DFT results

We ran r2SCAN meta-GGA on the Cu<sub>4</sub>Al (210) surface (space group P2<sub>1</sub>3) and found that its surface energy σ is 1.80 J/m2. When the SrHg<sub>7</sub>Zn<sub>8</sub>S<sub>16</sub> (321) surface (space group P1) is calculated with r2SCAN meta-GGA, the surface energy σ is 0.29 J/m2. We ran r2SCAN meta-GGA on the YPt<sub>5</sub>Si (113) surface (space group P4/mmm) and found that its surface energy σ is 1.82 J/m2. We ran r2SCAN+rVV10 on the NaCdBi (210) surface (space group Pnma) and found that its surface energy σ is 0.49 J/m2. We ran r2SCAN+rVV10 on the Zr<sub>5</sub>N<sub>2</sub> (310) surface (space group C2/c) and found that its surface energy σ is 2.25 J/m2. When the triiron silicide (110) surface (space group Fm-3m) is calculated with r2SCAN meta-GGA, the surface energy σ is 2.13 J/m2. We ran r2SCAN+rVV10 on the Nb<sub>3</sub>SbTe<sub>3</sub> (11-20) surface (space group P6<sub>3</sub>/m) and found that its surface energy σ is 1.00 J/m2. We ran r2SCAN meta-GGA on the (11-2) surface of NaTlBaO3 (space group C2/c) and found that its surface energy σ is 0.64 J/m2.